Simulation summary

DFT (PBEsol) run on Pd₃Cu intermetallic (I4/mmm, no. 139), (100) slab, 3.8 Å film finished: average nearest-neighbour interatomic distance = 2.591 Å, z_max − z_min of the slab's atomic positions = 1.889 Å, shortest interatomic distance d_min = 2.573 Å
DFT (PBEsol) run on fluorite-type In₂Au, (110) slab, 9.2 Å film finished: average nearest-neighbour interatomic distance = 2.822 Å, z_max − z_min of the slab's atomic positions = 7.261 Å, shortest interatomic distance d_min = 2.785 Å
DFT (PBE) run on NiCu2 (Fm-3m), (111) surface, 15.9 Å film finished: average nearest-neighbour interatomic distance = 2.356 Å, z_max − z_min of the slab's atomic positions = 13.71 Å, shortest interatomic distance d_min = 2.288 Å
DFT (PBE) run on NiFe (P2/m), (001) surface, 14.4 Å film finished: average nearest-neighbour interatomic distance = 2.485 Å, z_max − z_min of the slab's atomic positions = 12.26 Å, shortest interatomic distance d_min = 2.478 Å
PBE+D3(BJ) run on bulk Janus 3R-MoSSe, two-dimensional (2D) nanosheet, 1 layer finished: average nearest-neighbour interatomic distance = 2.447 Å, height difference Δz between the highest and lowest atoms = 3.245 Å, unit-cell parameter a = 3.216 Å
DFT (PBEsol) run on HfTi₂CN₂ (Imm2, no. 44), (010) slab, 6.5 Å film finished: average nearest-neighbour interatomic distance = 2.099 Å, z_max − z_min of the slab's atomic positions = 4.428 Å, shortest interatomic distance d_min = 2.032 Å
DFT (PBE) run on titanium vanadium silicide (TiV₄Si₃) (I4/mcm, no. 140), (101) slab, 6.3 Å film finished: average nearest-neighbour interatomic distance = 2.468 Å, z_max − z_min of the slab's atomic positions = 5.059 Å, shortest interatomic distance d_min = 2.428 Å
DFT (PBE) run on HfO2 (P42/nmc), (100) surface, 10.8 Å film (remark: doubtful: the cells may differ in a second way, such as a distortion that only some of them made, so their differences needn't come from the stated change) finished: average nearest-neighbour interatomic distance = 2.030 Å, z_max − z_min of the slab's atomic positions = 9.388 Å, shortest interatomic distance d_min = 2.005 Å
r2SCAN meta-GGA run on tantalum niobium phosphide (Ta₂NbP₃) (P6̄2m, no. 189), (101̄0) slab, 9.9 Å film finished: average nearest-neighbour interatomic distance = 2.491 Å, z_max − z_min of the slab's atomic positions = 8.640 Å, shortest interatomic distance d_min = 2.450 Å
DFT (PBEsol) run on Nb₃TaAsP₃ (Cm, no. 8), (010) slab, 8.4 Å film finished: average nearest-neighbour interatomic distance = 2.469 Å, z_max − z_min of the slab's atomic positions = 7.024 Å, shortest interatomic distance d_min = 2.381 Å
DFT (PBE) run on sodium silver bromide (NaAg₄Br₅) (C2/m, no. 12), (100) slab, 17.9 Å film finished: average nearest-neighbour interatomic distance = 2.791 Å, z_max − z_min of the slab's atomic positions = 17.47 Å, shortest interatomic distance d_min = 2.629 Å
DFT (PBEsol) run on WTiO4 (Pmma), (100) surface, 7.9 Å film finished: average nearest-neighbour interatomic distance = 1.863 Å, z_max − z_min of the slab's atomic positions = 6.965 Å, shortest interatomic distance d_min = 1.779 Å
DFT (PBE) run on silver (Fm3̄m, no. 225), (110) slab, 11.7 Å film finished: average nearest-neighbour interatomic distance = 2.882 Å, z_max − z_min of the slab's atomic positions = 10.12 Å, shortest interatomic distance d_min = 2.868 Å
DFT-LDA run on HgCdSTe (P3m1, no. 156), (112̄0) slab, 6.5 Å film finished: average nearest-neighbour interatomic distance = 2.519 Å, z_max − z_min of the slab's atomic positions = 4.913 Å, shortest interatomic distance d_min = 2.420 Å
DFT (PBEsol) run on indium gallium aluminum arsenide (InGaAlAs₃) (Cm, no. 8), (010) slab, 8.2 Å film finished: average nearest-neighbour interatomic distance = 2.477 Å, z_max − z_min of the slab's atomic positions = 6.793 Å, shortest interatomic distance d_min = 2.435 Å
DFT (PBE) run on beta-Ge3N4 (P63/m), (0001) surface, 7.8 Å film finished: average nearest-neighbour interatomic distance = 1.825 Å, z_max − z_min of the slab's atomic positions = 6.947 Å, shortest interatomic distance d_min = 1.757 Å
r2SCAN meta-GGA run on zirconium titanate (Pmma, no. 51), (100) slab, 7.8 Å film finished: average nearest-neighbour interatomic distance = 1.928 Å, z_max − z_min of the slab's atomic positions = 6.478 Å, shortest interatomic distance d_min = 1.796 Å
DFT (PBE) run on SnGeN₂ (Ima2, no. 46), (010) slab, 3.9 Å film finished: average nearest-neighbour interatomic distance = 1.883 Å, z_max − z_min of the slab's atomic positions = 2.263 Å, shortest interatomic distance d_min = 1.741 Å
DFT (PBE) run on gallium aluminum arsenide (Ga₂Al₃As₅) (I4̄m2, no. 119), (100) slab, 8.1 Å film finished: average nearest-neighbour interatomic distance = 2.463 Å, z_max − z_min of the slab's atomic positions = 6.671 Å, shortest interatomic distance d_min = 2.446 Å
DFT (PBE) run on cadmium zinc oxide (CdZn₃O₄) (P3m1, no. 156), (112̄0) slab, 8.4 Å film finished: average nearest-neighbour interatomic distance = 1.976 Å, z_max − z_min of the slab's atomic positions = 7.379 Å, shortest interatomic distance d_min = 1.875 Å
DFT (PBEsol) run on ilmenite cadmium metastannate (R3̄, no. 148), (112̄0) slab, 8.2 Å film finished: average nearest-neighbour interatomic distance = 2.064 Å, z_max − z_min of the slab's atomic positions = 7.364 Å, shortest interatomic distance d_min = 1.989 Å
DFT (PBEsol) run on tungsten ruthenium oxide (WRuO₄) (Cmmm, no. 65), (100) slab, 6.8 Å film finished: average nearest-neighbour interatomic distance = 1.886 Å, z_max − z_min of the slab's atomic positions = 6.659 Å, shortest interatomic distance d_min = 1.778 Å
DFT (PBE) run on beta-tin, (100) slab, 11.9 Å film finished: average nearest-neighbour interatomic distance = 3.008 Å, z_max − z_min of the slab's atomic positions = 8.958 Å, shortest interatomic distance d_min = 3.008 Å
DFT (PBE) run on strontium iodide (Pnma, no. 62), (001) slab, 8.5 Å film finished: average nearest-neighbour interatomic distance = 3.144 Å, z_max − z_min of the slab's atomic positions = 9.104 Å, shortest interatomic distance d_min = 2.942 Å
DFT (PBE) run on wurtzite boron nitride, (112̄0) slab, 11.5 Å film finished: average nearest-neighbour interatomic distance = 1.523 Å, z_max − z_min of the slab's atomic positions = 10.14 Å, shortest interatomic distance d_min = 1.417 Å
DFT (PBE) run on zirconium titanium niobium nitride (ZrTiNb₂N₄) (C2/m, no. 12), (010) slab, 4.7 Å film finished: average nearest-neighbour interatomic distance = 2.058 Å, z_max − z_min of the slab's atomic positions = 3.137 Å, shortest interatomic distance d_min = 2.008 Å
DFT (PBEsol) run on PtNiGe2 (P21/m), (010) surface, 7.2 Å film finished: average nearest-neighbour interatomic distance = 2.367 Å, z_max − z_min of the slab's atomic positions = 5.546 Å, shortest interatomic distance d_min = 2.305 Å
DFT (PBEsol) run on cassiterite (tin dioxide), (100) slab, 9.5 Å film finished: average nearest-neighbour interatomic distance = 2.039 Å, z_max − z_min of the slab's atomic positions = 9.305 Å, shortest interatomic distance d_min = 2.013 Å
PBE+D3(BJ) run on tungsten rhenium sulfide (WReS₄) (Cm, no. 8), two-dimensional (2D) nanosheet, 1 layer finished: average nearest-neighbour interatomic distance = 2.395 Å, height difference Δz between the highest and lowest atoms = 3.308 Å, unit-cell parameter a = 3.109 Å, unit-cell edge length b = 5.494 Å
DFT (PBEsol) run on Ni₃Sn intermetallic (Pmmn, no. 59), (100) slab, 6.3 Å film finished: average nearest-neighbour interatomic distance = 2.529 Å, z_max − z_min of the slab's atomic positions = 4.470 Å, shortest interatomic distance d_min = 2.497 Å
PBE+D3(BJ) run on tungsten molybdenum selenide (WMoSe₄) (Cm, no. 8), two-dimensional (2D) nanosheet, 1 layer finished: average nearest-neighbour interatomic distance = 2.532 Å, height difference Δz between the highest and lowest atoms = 3.362 Å, unit-cell parameter a = 3.282 Å, unit-cell edge length b = 5.687 Å
DFT (PBE) run on RhCo₄Ni₂ intermetallic (R3m, no. 160), (112̄0) slab, 6.4 Å film finished: average nearest-neighbour interatomic distance = 2.398 Å, z_max − z_min of the slab's atomic positions = 5.260 Å, shortest interatomic distance d_min = 2.340 Å